DFT results

When a surface Ru atom (bonded to 9 Ru, and to Ni of the adsorbate; level with the adsorbate-free surface's top heavy atom; one of 2 alike) beside intact adsorbed NiCp2 on pristine ruthenium (0001) substrate (areal coverage of 0.99 per square nanometer) is calculated with r2SCAN on r2SCAN+rVV10 geometries (remark: partly dissociated, with a bond stretched by over 18%), the Ru Bader charge (ground state) is -0.02 e and the q_Bader(Ru) with the core hole (hole charge included) is -0.32 e.